When ZrNiSb (Pnma) (r2SCAN structure, axes b < a < c) is calculated with LAK + Boltzmann transport with a constant relaxation time (remark: the same calculation in r2SCAN missed its lab check on Hall coefficients for a constant mean free path), the ordinary weak-field Hall coefficient at 295 K (negative if electron-like) (field along a) is 7.47 ×10⁻¹⁰ m³/C, the ordinary weak-field Hall coefficient at 295 K (negative if electron-like) (field along b) is 3.20 ×10⁻¹⁰ m³/C, the ordinary weak-field Hall coefficient at 295 K (negative if electron-like) (field along c) is 4.01 ×10⁻¹⁰ m³/C and the ordinary weak-field Hall coefficient at 295 K (negative if electron-like) (averaged over directions) is 4.89 ×10⁻¹⁰ m³/C.